Simulation summary

encounter complex for gas-phase conversion of MoO2(CH3)Cl and Al(CH3)3 into MoO2(CH3)2 and Al(CH3)2Cl by ligand exchange, singlet by PBE0-D3(BJ)//ωB97X-D3(BJ) (remark: not checked against measurements) => ΔH_298 with respect to the isolated reactants -81.7 kJ mol⁻¹
prereaction complex for gas-phase formation of PtH(CH3)2Br(CO) from Pt(CH3)2(CO) and HBr by oxidative addition (OA), singlet by PW6B95-D3(BJ)//ωB97X-D3(BJ) (remark: not checked against measurements) => ΔH_298 with respect to the isolated reactants -42.9 kJ mol⁻¹
the product complex of the gas-phase ligand exchange Co(acac)2 + AlH(CH3)2 → CoH(acac) + Al(acac)(CH3)2, quartet; acac: acetylacetonate by r2SCAN-D4//ωB97X-D3(BJ) (remark: not checked against measurements) => ΔH_298 with respect to the isolated reactants -141.8 kJ mol⁻¹
reactant complex of the gas-phase reaction MoH2Cp2 + Si(NH2)(OSiH3)3 → MoH2(NH2)Cp + Si(OSiH3)3(cyclo[CHCHCHCHCH]), singlet; second reactant: a molecular model of an amino group on oxide; surface modeled: silicon oxynitride by PW6B95-D3(BJ)//ωB97X-D3(BJ) (remark: not checked against measurements) => ΔH_298 with respect to the isolated reactants -37.0 kJ mol⁻¹
product complex of the vapor-phase ligand redistribution TaCl5 + Ga(CH3)3 → Ta(CH3)Cl4 + Ga(CH3)2Cl, singlet by PBE0-D3(BJ)//ωB97X-D3(BJ) (remark: not checked against measurements) => ΔH_298 with respect to the isolated reactants -82.1 kJ mol⁻¹
reactant complex of the gas-phase abstraction Ti(CH3CH(CH3)O)4 + OH → Ti(CH3CH(CH2)O)(CH3CH(CH3)O)3 + H2O, doublet by r2SCAN-D4//ωB97X-D3(BJ) (remark: not checked against measurements) => ΔH_298 with respect to the isolated reactants -84.6 kJ mol⁻¹
pre-reaction adduct in the vapor-phase ligand substitution Ta(CH3)3Cl2 + SiH3N(CH3)2 → Ta(N(CH3)2)(CH3)2Cl2 + SiH3CH3, singlet by r2SCAN-D4//ωB97X-D3(BJ) (remark: not checked against measurements) => ΔH_298 with respect to the isolated reactants -7.9 kJ mol⁻¹
the product complex of the gas-phase protolysis Mo(CH2CHCH2)Cp(CO)2 + CH3CH(CH3)OH → Mo(CH3CH(CH3)O)Cp(CO)2 + CH3CHCH2, singlet by PW6B95-D3(BJ)//ωB97X-D3(BJ) (remark: not checked against measurements) => ΔH_298 with respect to the isolated reactants 10.3 kJ mol⁻¹
the product complex of the gas-phase protolysis Cu(iPr-amd) + H2O2 → Cu(OOH) + HiPr-amd, singlet; HiPr-amd: N,N'-diisopropylacetamidine, iPr-amd: N,N'-diisopropylacetamidinate by PBE0-D3(BJ)//ωB97X-D3(BJ) (remark: not checked against measurements) => ΔH_298 with respect to the isolated reactants -161.9 kJ mol⁻¹
the reactant complex of the gas-phase ligand exchange ReF6 + AlI3 → ReF5I + AlFI2, doublet by ωB97M-V//ωB97X-D3(BJ) (remark: not checked against measurements; strong spin-orbit coupling is left out) => ΔH_298 with respect to the isolated reactants -36.3 kJ mol⁻¹
reactant complex of the gas-phase ligand exchange MoH2(EtCp)2 + AlH3 → MoH3(EtCp) + AlH2(EtCp), singlet by PW6B95-D3(BJ)//ωB97X-D3(BJ) (remark: not checked against measurements) => ΔH_298 with respect to the isolated reactants -111.3 kJ mol⁻¹
the reactant complex of the gas-phase ligand exchange CoCl2 + SiH3N(CH3)2 → Co(N(CH3)2)Cl + SiH3Cl, quartet by ωB97M-V//ωB97X-D3(BJ) (remark: not checked against measurements) => ΔH_298 with respect to the isolated reactants -114.1 kJ mol⁻¹
intermediate of the gas-phase protolysis WH2Cp2 + PH3 → WH2(PH2)Cp + CpH, singlet, whose only reacting bonds are the old W-C and the new W-P by PBE0-D3(BJ)//ωB97X-D3(BJ) (remark: not checked against measurements) => ΔH_298 with respect to the isolated reactants 127.4 kJ mol⁻¹
the product complex of the gas-phase silylation Ti(CH3CH(CH3)O)4 + SiH4 → Ti(CH3CH(CH3)O)3(SiH3) + CH3CH(CH3)OH, singlet by r2SCAN-D4//ωB97X-D3(BJ) (remark: not checked against measurements) => ΔH_298 with respect to the isolated reactants 105.4 kJ mol⁻¹
encounter complex for gas-phase conversion of MoH2(O)Cl2 and AlH3 into MoH3(O)Cl and AlH2Cl by ligand exchange, singlet by ωB97M-V//ωB97X-D3(BJ) (remark: not checked against measurements) => ΔH_298 with respect to the isolated reactants -107.5 kJ mol⁻¹
the reactant complex of the gas-phase silylation RhCl3 + SiHCl3 → Rh(SiCl3)Cl2 + HCl, singlet by ωB97M-V//ωB97X-D3(BJ) (remark: not checked against measurements; a ground state's spin is unsure) => ΔH_298 with respect to the isolated reactants -55.2 kJ mol⁻¹
the reactant complex of the gas-phase ligand exchange TiCpCl3 + Zn(C2H5)2 → Ti(C2H5)CpCl2 + Zn(C2H5)Cl, singlet by PW6B95-D3(BJ)//ωB97X-D3(BJ) (remark: not checked against measurements) => ΔH_298 with respect to the isolated reactants -32.6 kJ mol⁻¹
the product complex of the gas-phase protolysis IrF6 + CH3C(O)OH → Ir(CH3C(O)O)F5 + HF, quartet by ωB97M-V//ωB97X-D3(BJ) (remark: not checked against measurements; strong spin-orbit coupling is left out) => ΔH_298 with respect to the isolated reactants -20.8 kJ mol⁻¹
intermediate of the gas-phase ligand exchange Ti(N(CH3)2)4 + SiH2Cl2 → TiH(N(CH3)2)3 + SiHCl2N(CH3)2, singlet, with both the old and the new bonds by ωB97M-V//ωB97X-D3(BJ) (remark: not checked against measurements) => ΔH_298 with respect to the isolated reactants -12.6 kJ mol⁻¹
reactant complex of the gas-phase abstraction Pt(CH3)3Cp + O → Pt(CH2)(CH3)2Cp + OH, triplet by ωB97M-V//ωB97X-D3(BJ) (remark: not checked against measurements) => ΔH_298 with respect to the isolated reactants -12.0 kJ mol⁻¹
product complex of the gas-phase protolysis W((CH3)3CN)2(N(CH3)2)2 + CH3OH → W((CH3)3CN)2(N(CH3)2)(CH3O) + HN(CH3)2, singlet by ωB97M-V//ωB97X-D3(BJ) (remark: not checked against measurements) => ΔH_298 with respect to the isolated reactants -73.9 kJ mol⁻¹
the product complex of the gas-phase ligand exchange RhCl3 + GeH4 → RhHCl2 + GeH3Cl, singlet by PBE0-D3(BJ)//ωB97X-D3(BJ) (remark: not checked against measurements; a ground state's spin is unsure) => ΔH_298 with respect to the isolated reactants -186.8 kJ mol⁻¹
the product complex of the gas-phase silylation Co(Me-amd)2 + Si2H6 → Co(Me-amd)(SiH3) + SiH3N(C(CH3)(NCH3))(CH3), quartet; Me-amd: N,N'-dimethylacetamidinate by PW6B95-D3(BJ)//ωB97X-D3(BJ) (remark: not checked against measurements) => ΔH_298 with respect to the isolated reactants -31.1 kJ mol⁻¹
product complex of the vapor-phase ligand redistribution HfI4 + Al(C2H5)3 → Hf(C2H5)I3 + Al(C2H5)2I, singlet by PBE0-D3(BJ)//ωB97X-D3(BJ) (remark: not checked against measurements) => ΔH_298 with respect to the isolated reactants -90.8 kJ mol⁻¹